First-principles data

gaseous InMe(tBu), name: (tert-butyl)(methyl)indium by ωB97X-D3(BJ) => Hirshfeld charge on the In atom 0.34 e, Hirshfeld charge on the methyl ligand -0.20 e, Hirshfeld charge on the tert-butyl ligand -0.14 e, Hirshfeld spin population on the In atom 0.66, Hirshfeld spin population on the methyl ligand 0.12, Hirshfeld spin population on the tert-butyl ligand 0.22
the aqueous equilibrium [Si(C2H3O2)(OH)3] + C2H4O2 ⇌ [Si(C2H3O2)2(OH)2(H2O)], ligand, in any protonation state: acetate by ωB97M-V/SMD//B3LYP-D4 with 12 explicit outer waters (remark: not checked against measurements, and ωB97M-V/SMD's mean absolute error on binding constants is 1.8 log units) => log10 of the equilibrium constant at 25 °C -8.2, standard Gibbs energy of reaction at 25 °C 46.9 kJ/mol
ligand exchange reaction [Zn(H2O)6]²⁺ + CH4N2S → [Zn(CH4N2S)(H2O)5]²⁺ + H2O in water, ligand, in any protonation state: thiourea by PBE0-D3(BJ)/SMD//B3LYP-D4 with no outer waters (remark: the same calculation in ωB97M-V/SMD missed its lab check; the method's mean absolute error on like measurements is 8.8 log units) => log10 of the binding constant at 25 °C 0.5
near-interfacial N DB site (backed by one Al and two Ga) with hydrogen added to it in the Al2O3/Al0.25Ga0.75N(0001) heterostructure, 1.3 Å into the Al0.25Ga0.75N from interface 2, the N face, (000-1), of Al0.25Ga0.75N against Al2O3 by r²SCAN (remark: one site in one model; a lower structure may be missing; not checked against measurements) => binding energy (positive if bound) relative to interstitial H 5.0 Å into the Al0.25Ga0.75N (Fermi level at the VBM of Al0.25Ga0.75N) 2.24 eV, binding energy (positive if bound) relative to interstitial H 5.0 Å into the Al0.25Ga0.75N (Fermi level at mid-gap of Al0.25Ga0.75N) 3.28 eV, binding energy (positive if bound) relative to interstitial H 5.0 Å into the Al0.25Ga0.75N (Fermi level at the CBM of Al0.25Ga0.75N) 2.09 eV
adsorbed CH3C(C)OH on Cu(111) by r²SCAN+rVV10//rev-vdW-DF2 (remark: the same calculation in rev-vdW-DF2 missed its lab check) => formation energy (against CH4(g), H2O(g) and H2(g)) 4.08 eV
clean (110)-oriented RuAl surface, C atom (bonded to 3 H and C; 4.0 Å above the adsorbate-free surface's top heavy atom) of intact adsorbed Si(OEt)4, coverage 1.00 per nm² by r²SCAN+rVV10 (remark: at best metastable, as a reacted form is lower) => bond length C-H 1.09 Å, bond length C-C 1.51 Å
amorphous Ga-Zn oxide (Ga:Zn = 2:1), O atom (bonded to 2 Ga and 1 Zn; 3.92 Å from the defect) at an O vacancy (charge 0; the missing O was bonded to 3 Ga; nearest metals Ga at 1.4 Å, Ga at 1.6 Å, Ga at 2.3 Å, Ga at 3.4 Å and Zn at 3.4 Å) by LAK on r²SCAN geometries (remark: such values missed their lab check; a learned potential made the glass) => quadrupole coupling C_Q of ¹⁷O 5.73 MHz
ClF3 adsorbed on Cl-terminated Ge(100)-(2×1) with one Cl per dimer atom, coverage 0.78 per nm², intact by rev-vdW-DF2//r²SCAN+rVV10 (remark: not checked against measurements; at best metastable, as a reacted form is lower in r2SCAN+rVV10) => adsorption energy (negative if bound) -0.47 eV
polar orthorhombic (Pca21) ZrO2 with Y on 6.25% of the cation sites and compensating vacancies on 1.56% of the O sites, (001) film at +2% biaxial strain, one quasi-random Zr30Y2O63 cell, uniform polarization reversal with oxygen crossing the cation planes, through Pbcm by GGA-PBEsol (remark: the same calculation in r2SCAN+rVV10 missed its lab check; real films switch at far lower fields) => intrinsic coercive field from the path's steepest slope (forward) 14.9 MV/cm, intrinsic coercive field from the path's steepest slope (backward) 14.4 MV/cm
amorphous InGaZnO4, In atom (bonded to 5 O; 3.58 Å from the defect) at an O vacancy holding one H (charge -1; as H on metal; the missing O was bonded to 2 In and 1 Ga; nearest metals Ga at 2.1 Å, Ga at 2.3 Å, In at 2.6 Å, In at 2.8 Å and In at 3.5 Å) by r²SCAN (remark: such values missed their lab check, which had only other elements; a learned potential made the glass; it may ionize in a larger cell; metals trap two of the electrons, and in HSE06 such forms are almost never as stable as charge +1) => quadrupole coupling C_Q of ¹¹⁵In 124 MHz, field-gradient asymmetry η 0.61
amorphous In-Ga-Zn oxide (In:Ga:Zn = 5:1:3), O atom (bonded to 2 In and 2 Zn; 3.43 Å from the defect) at interstitial H (charge -1; as a hydroxyl; nearest metals Zn at 2.7 Å, In at 2.8 Å, In at 2.8 Å, In at 2.8 Å and Zn at 2.9 Å) by LAK on r²SCAN geometries (remark: such values missed their lab check; a learned potential made the glass; it may ionize in a larger cell; metals trap two of the electrons, and in HSE06 such forms are almost never as stable as charge +1; includes a lasting rearrangement of the glass; the sign means little, as η is near 1) => quadrupole coupling C_Q of ¹⁷O -1.97 MHz
HfO2, tetragonal, S.G. P42/nmc, 50% of cation sites occupied by Zr, stress-free, one quasi-random Hf16Zr16O64 cell by DFT-LDA (remark: the same calculation in r2SCAN+rVV10 missed its lab check) => energy relative to the polar Pca21 phase 39.1 meV per formula unit
hexafluoroacetylacetone (enol) adsorbed on Si(111), with one H on each top Si atom, coverage 0.87 per nm², intact by ωB97M-V//r²SCAN+rVV10 (remark: not checked against measurements; at best metastable, as a reacted form is lower in r2SCAN+rVV10) => adsorption energy (negative if bound) -0.43 eV
Cl atom loss from gaseous ZnCl(NiPr2) to form Zn(NiPr2) by B2GP-PLYP-D3(BJ)//ωB97X-D3(BJ) (remark: not checked against measurements) => bond dissociation energy at 0 K 4.62 eV
a-Al2O3 slab with 7.2 surface OH per nm², reaction O-[C3H9Si]* + Hf(NMe2)4 → O-Hf(NMe2)3* + [C3H9Si]NMe2 (Hf(NMe2)4 = tetrakis(dimethylamido)hafnium) at a full inhibitor layer of (dimethylamino)trimethylsilane (bound by SiMe3(NMe2) + H* → SiC3H9* + C2H7N; 2.7 per nm²), less one molecule per cell,, 1.11 nm² cell, gas at 10 Pa by transition-state theory on r²SCAN+rVV10 (remark: not checked against measurements; one patch of a glass that a learned potential made; the slab has a lower form; with estimated vibrations) => log10 of the prefactor of the reaction from the adsorbed state in s⁻¹ (250 °C) 8.6, log10 of the rate constant of the reaction from the adsorbed state in s⁻¹ (250 °C) -2.4
Ru(CH3NC(CH3)NCH2)(Me-amd) adsorbed on Ru/Si-terminated CsCl-type RuSi(110), Me-amd: N,N'-dimethylacetamidinate by RPBE//rev-vdW-DF2 (remark: the same calculation in rev-vdW-DF2 missed its lab check) => formation energy (against Ru(s), CH4(g), NH3(g) and H2(g)) 12.32 eV